DFT results

| Compound | Symmetry | Case | Functional | Distance between the film's outermost nuclei other than H [Å] | Shortest distance between two atoms other than H [Å] |
|---|---|---|---|---|---|
| orthorhombic ordered Ge0.25Si0.75(010) surface | #26 | 20.1 Å thick hydrogen-passivated film | DFT (r2SCAN) | 17.77 | 2.348 |
| rhombohedral ordered Si0.5Ge0.5(0001) surface | #166 | 12.8 Å thick hydrogen-passivated film | DFT-PBEsol | 10.26 | 2.342 |